crystal	space group	case	method	remark	result
ordered inverse spinel SnZn2O4	P4122	Ru-for-Sn substitution	HSE06	less sure for a partly filled d or f shell; the host's gap may be too narrow	transition level above valence band (+1/0) 1.72 eV; transition level below conduction band (+1/0) 1.59 eV; transition level above valence band (0/-1) 3.06 eV; transition level below conduction band (0/-1) 0.25 eV
ZrHfO4	Pc	Si-vacancy pair (Si_Hf–v_O), polar orthorhombic phase, Hf and Zr in alternate (001) planes, charge -1, spin 1/2, on the O site with 2 Hf and 1 Zr at a mean 2.11 Å, about C1 symmetry, nucleus: O with 1 Hf at 2.02 Å and 2 Zr at 2.03 to 2.10 Å, 3.1 Å from the atom with the most spin	r2SCAN on HSE06 geometries	in a test radical the isotropic part was over 25% off the all-electron value	isotropic ¹⁷O hyperfine coupling a -12.6 MHz; axial ¹⁷O hyperfine coupling b (A∥ = a + 2b) -1.36 MHz